Formula & Symmetry & Functional & E_form(RPA) normalised by the number of O atoms [eV] \\
\hline
ilmenite-type CuVO3 & R-3 & derived from the RPA on formation and cohesion (on r2SCAN's orbitals) & -3.02 \\